First-principles data

compound & symmetry & case & theory & remark & result \\
\hline
4H-SiC & P63mc & Os on Si's site, on the hexagonal site of Si, net spin 0 μB at charge 0 and 1 μB at charge -1 & DD-r²SCAN & such barriers missed their lab check, and real ones can be far lower & classical electron trapping barrier from configuration-coordinate potential energy curves, defect charge 0 before capture 0.07 eV; Marcus barrier for electron capture in charge state 0 0.06 eV \\
GaN & - & interstitial W (W_i), total magnetic moment 0 μB for q = +4 and 1 μB for q = +3, metastable configuration at q = +4 & DD-r²SCAN & such barriers missed their lab check, and real ones can be far lower & classical electron trapping barrier from configuration-coordinate potential energy curves, defect charge +4 before capture 2.40 eV; Marcus barrier for electron capture in charge state +4 1.41 eV; classical hole capture barrier at charge +3 from the configuration coordinate diagram 0.08 eV; activation barrier for capture of a hole at charge +3, Marcus model 0.05 eV \\
β-Si3N4 & #176 & P substituting for N (PN), N site with 3 Si ligands, mean bond length 1.74 Å, net spin moment 1 μB when the charge is -1 and 0 μB when it is -2, metastable geometry at charge -2 & HISS & one charge is never the lowest (negative U); such barriers missed their lab check, and real ones can be far lower & classical electron trapping barrier from configuration-coordinate potential energy curves, defect charge -1 before capture 0.14 eV; Marcus barrier for electron capture in charge state -1 0.14 eV; activation barrier for capture of a hole at charge -2, Marcus model 2.39 eV \\
monoclinic HfO2 & - & native O interstitial (O_i), total magnetic moment 0 μB for q = 0 and 1 μB for q = -1 & DD-r²SCAN & a lower electronic state was found; one charge is never the lowest (negative U); one vibration describes it poorly; the host also self-traps holes; such barriers missed their lab check, and real ones can be far lower & classical hole capture barrier at charge -1 from the configuration coordinate diagram 0.01 eV \\
Si & - & interstitial Nb (Nb_i), total magnetic moment 2 μB for q = +1 and 1 μB for q = 0 & DD-r²SCAN & from an extrapolated curve; such barriers missed their lab check, and real ones can be far lower & classical electron trapping barrier from configuration-coordinate potential energy curves, defect charge +1 before capture 0.95 eV; classical hole capture barrier at charge 0 from the configuration coordinate diagram 0.91 eV \\